Calculated properties

formula; symmetry; case; functional; result
(110)-oriented Zr₂Ti₂CrN₅ surface; I4/mmm, No. 139; 8.7 Å film; PBEsol+DMFT; "largest screened d-shell local moment in the paramagnetic phase 4.117 Bohr magnetons; largest instantaneous d-shell magnetic moment 4.227 Bohr magnetons"
Ni₄Au₂Si₇; -; film with its surfaces parallel to the (001) planes, about 8 Å thick, with Co for the outermost Ni; DFT (LDA); electronic DOS in a window of about ±0.2 eV centered on the Fermi energy 0.602 states/eV per atom